Computed values

1. Fe3Zn (I4/mmm): MACE-MPA-0 (machine-learned potential) (remark: doubtful: it relaxed to a cell whose proportions differ from the given one's by over 8%; without LO-TO splitting) top zone-centre optical mode 210 cm⁻¹